Within rev-vdW-DF2, Al in place of one Ni atom 4.2 Å below the Al/Ni-terminated NiAl(110) surface is found to have a vertical offset of Al above the highest atoms of the clean substrate of -4.08 Å, an Al offset from the lattice site of 0.07 Å, a d_Al–Al (Al atom to closest Al) of 2.59 Å, a distance from the aluminum atom to its nearest nickel neighbor of 2.73 Å, an atoms-in-molecules (AIM) charge of aluminum of 0.11 e and a maximum relaxation distance of any host atom of 0.19 Å.
Al in place of one Rh atom 0.5 Å below the Si-terminated MnP-type RhSi(011) surface (axes b < a < c) was studied in rev-vdW-DF2, where its vertical offset of Al above the highest atoms of the clean substrate equals -0.23 Å, its Al offset from the lattice site equals 0.34 Å, its distance from the aluminum atom to its nearest silicon neighbor equals 2.51 Å, its distance from the aluminum atom to its nearest rhodium neighbor equals 2.67 Å, its atoms-in-molecules (AIM) charge of aluminum equals 1.56 e and its maximum relaxation distance of any host atom equals 0.26 Å.
Within rev-vdW-DF2, a substitutional Al impurity at a lattice site 2.2 Å beneath the (110) surface of W is found to have a vertical offset of Al above the highest atoms of the clean substrate of -2.17 Å, an Al offset from the lattice site of 0.01 Å, a distance from the aluminum atom to its nearest tungsten neighbor of 2.74 Å, an atoms-in-molecules (AIM) charge of aluminum of 1.49 e and a maximum relaxation distance of any host atom of 0.08 Å.
Within rev-vdW-DF2, Al in place of one Rh atom 4.0 Å below the Rh(110) surface is found to have a vertical offset of Al above the highest atoms of the clean substrate of -3.91 Å, an Al offset from the lattice site of 0.04 Å, a distance from the aluminum atom to its nearest rhodium neighbor of 2.66 Å, an atoms-in-molecules (AIM) charge of aluminum of 1.98 e and a maximum relaxation distance of any host atom of 0.04 Å.
Al in place of one Pd atom 2.3 Å below the Pd(111) surface was studied in rev-vdW-DF2, where its vertical offset of Al above the highest atoms of the clean substrate equals -2.20 Å, its Al offset from the lattice site equals 0.06 Å, its distance from the aluminum atom to its nearest palladium neighbor equals 2.67 Å, its atoms-in-molecules (AIM) charge of aluminum equals 1.85 e and its maximum relaxation distance of any host atom equals 0.05 Å.
a substitutional Al impurity at a lattice site 1.8 Å beneath the (100) surface of Cu was studied in rev-vdW-DF2, where its vertical offset of Al above the highest atoms of the clean substrate equals -1.71 Å, its Al offset from the lattice site equals 0.04 Å, its distance from the aluminum atom to its nearest copper neighbor equals 2.53 Å, its atoms-in-molecules (AIM) charge of aluminum equals 1.60 e and its maximum relaxation distance of any host atom equals 0.06 Å.
Within rev-vdW-DF2, Al occupying a single Ru vacancy in CsCl-type RuSi, 0.2 Å below the mixed Ru–Si termination of the (110) surface is found to have a vertical offset of Al above the highest atoms of the clean substrate of 0.07 Å, an Al offset from the lattice site of 0.24 Å, a distance from the aluminum atom to its nearest ruthenium neighbor of 2.67 Å, a distance from the aluminum atom to its nearest silicon neighbor of 2.68 Å, an atoms-in-molecules (AIM) charge of aluminum of 1.45 e and a maximum relaxation distance of any host atom of 0.27 Å.
Within rev-vdW-DF2, Al in place of one Ru atom 4.6 Å below the Ru(10-10) surface is found to have a vertical offset of Al above the highest atoms of the clean substrate of -4.60 Å, an Al offset from the lattice site of 0.01 Å, a distance from the aluminum atom to its nearest ruthenium neighbor of 2.66 Å, an atoms-in-molecules (AIM) charge of aluminum of 1.84 e and a maximum relaxation distance of any host atom of 0.03 Å.
Al in place of one Si atom 4.5 Å below the Si-terminated CoSi2(111) surface was studied in rev-vdW-DF2, where its vertical offset of Al above the highest atoms of the clean substrate equals -4.51 Å, its Al offset from the lattice site equals 0.02 Å, its distance from the aluminum atom to its nearest cobalt neighbor equals 2.37 Å, its distance from the aluminum atom to its nearest silicon neighbor equals 2.67 Å, its atoms-in-molecules (AIM) charge of aluminum equals 1.97 e and its maximum relaxation distance of any host atom equals 0.07 Å.
Within rev-vdW-DF2, Al in place of one Si atom 0.3 Å below the Si-terminated C49-TiSi2(021) surface (axes a < c < b) (remark: the real surface would probably be partly covered by its own adatoms) is found to have a vertical offset of Al above the highest atoms of the clean substrate of -0.10 Å, an Al offset from the lattice site of 0.19 Å, a distance from the aluminum atom to its nearest silicon neighbor of 2.60 Å, a distance from the aluminum atom to its nearest titanium neighbor of 2.82 Å, an atoms-in-molecules (AIM) charge of aluminum of 0.45 e and a maximum relaxation distance of any host atom of 0.11 Å.
Al substituting for one Si atom at a depth of 2.5 Å in Si-terminated tetragonal MoSi$_{2}$(112) was studied in rev-vdW-DF2, where its vertical offset of Al above the highest atoms of the clean substrate equals -2.48 Å, its Al offset from the lattice site equals 0.04 Å, its distance from the aluminum atom to its nearest silicon neighbor equals 2.50 Å, its distance from the aluminum atom to its nearest molybdenum neighbor equals 2.60 Å, its atoms-in-molecules (AIM) charge of aluminum equals 1.74 e and its maximum relaxation distance of any host atom equals 0.13 Å.
Al in place of one Mo atom in the top plane of the Mo(110) surface was studied in rev-vdW-DF2, where its vertical offset of Al above the highest atoms of the clean substrate equals 0.18 Å, its Al offset from the lattice site equals 0.18 Å, its distance from the aluminum atom to its nearest molybdenum neighbor equals 2.80 Å, its atoms-in-molecules (AIM) charge of aluminum equals 0.51 e and its maximum relaxation distance of any host atom equals 0.08 Å.
Within rev-vdW-DF2, one aluminum atom incorporated on the nickel sublattice of NiSi at 0.3 Å below the Ni/Si-terminated (111) face (cell edges b₀ < a₀ < c₀) is found to have a vertical offset of Al above the highest atoms of the clean substrate of 0.29 Å, an Al offset from the lattice site of 0.64 Å, a distance from the aluminum atom to its nearest silicon neighbor of 2.46 Å, a distance from the aluminum atom to its nearest nickel neighbor of 2.65 Å, an atoms-in-molecules (AIM) charge of aluminum of 1.39 e and a maximum relaxation distance of any host atom of 0.45 Å.
Within rev-vdW-DF2, a substitutional Al impurity at a lattice site 1.8 Å beneath the (100) surface of Ir (remark: the real surface reconstructs, unlike this one) is found to have a vertical offset of Al above the highest atoms of the clean substrate of -1.86 Å, an Al offset from the lattice site of 0.04 Å, a distance from the aluminum atom to its nearest iridium neighbor of 2.63 Å, an atoms-in-molecules (AIM) charge of aluminum of 2.17 e and a maximum relaxation distance of any host atom of 0.05 Å.
Al in place of one Ni atom 2.0 Å below the ferromagnetic Ni(111) surface was studied in rev-vdW-DF2, where its vertical offset of Al above the highest atoms of the clean substrate equals -1.97 Å, its Al offset from the lattice site equals 0.02 Å, its distance from the aluminum atom to its nearest nickel neighbor equals 2.47 Å, its atoms-in-molecules (AIM) charge of aluminum equals 1.97 e, its change in the slab's magnetic moment equals -2.6 μB and its maximum relaxation distance of any host atom equals 0.04 Å.
Al in place of one Rh atom 0.2 Å below the Al/Rh-terminated RhAl(110) surface was studied in rev-vdW-DF2, where its vertical offset of Al above the highest atoms of the clean substrate equals 0.16 Å, its Al offset from the lattice site equals 0.35 Å, its d_Al–Al (Al atom to closest Al) equals 2.73 Å, its distance from the aluminum atom to its nearest rhodium neighbor equals 2.73 Å, its atoms-in-molecules (AIM) charge of aluminum equals 0.62 e and its maximum relaxation distance of any host atom equals 0.28 Å.
Within rev-vdW-DF2, Al in place of one Si atom 5.6 Å below the Si-terminated ZrSi2(021) surface (axes c < a < b) is found to have a vertical offset of Al above the highest atoms of the clean substrate of -5.67 Å, an Al offset from the lattice site of 0.22 Å, a distance from the aluminum atom to its nearest silicon neighbor of 2.49 Å, a distance from the aluminum atom to its nearest zirconium neighbor of 2.74 Å, an atoms-in-molecules (AIM) charge of aluminum of 0.43 e and a maximum relaxation distance of any host atom of 0.13 Å.
Si-terminated PtSi(011) with one Pt atom 4.0 Å below the surface replaced by Al (cell edges b₀ < a₀ < c₀) was studied in rev-vdW-DF2, where its vertical offset of Al above the highest atoms of the clean substrate equals -3.77 Å, its Al offset from the lattice site equals 0.25 Å, its distance from the aluminum atom to its nearest silicon neighbor equals 2.53 Å, its distance from the aluminum atom to its nearest platinum neighbor equals 2.64 Å, its atoms-in-molecules (AIM) charge of aluminum equals 1.95 e and its maximum relaxation distance of any host atom equals 0.19 Å.
one aluminum atom incorporated on the silicon sublattice of TiSi at 3.4 Å below the Si/Ti-terminated (210) face (axes b < c < a) was studied in rev-vdW-DF2, where its vertical offset of Al above the highest atoms of the clean substrate equals -3.34 Å, its Al offset from the lattice site equals 0.05 Å, its distance from the aluminum atom to its nearest silicon neighbor equals 2.41 Å, its distance from the aluminum atom to its nearest titanium neighbor equals 2.58 Å, its atoms-in-molecules (AIM) charge of aluminum equals 0.21 e and its maximum relaxation distance of any host atom equals 0.10 Å.